When CuAl2-type iron digermanide is calculated with DFT (PBEsol), the DOS within ~0.4 eV of E_F is 0.561 states/eV per atom, the spin polarisation of the electronic states near the Fermi level is -31.57 % and the maximum atom-resolved spin moment is 1.162 μ_B. Measurements on FeGe2 (I4/mcm) find an ordered moment of 1 μB (for Fe, 4.2 K, approximate).

When Nb2W2S7Te [P1] is calculated with rVV10, the DOS within ~0.4 eV of E_F is 0.513 states/eV per atom.